Computed values

At the HSE06 level, Al6InP7 [R3m] (uniaxial strain ε = -2% along [11-20]) shows a theoretical minimum direct energy gap of 2.822 eV, an energy relative to the unstrained structure of 3.544 meV/atom and a uniaxial stress σ (positive in tension) of -2.682 GPa.